optB88-vdW//rev-vdW-DF2 predicts that an adlayer of atomic B on Rh(100) (1.16 nm² cell) (remark: the surface itself rearranges; may be far too high, as forms that rebuild the surface were set aside; the thin slab's top layer has slid) has a mean formation energy per adsorbate at 16.3 per nm², against BH3(g) and H2(g) of -1.75 eV, a mean formation energy per adsorbate at 19.8 per nm², against BH3(g) and H2(g) of -1.67 eV and a mean formation energy per adsorbate at 20.7 per nm², against BH3(g) and H2(g) of -1.62 eV.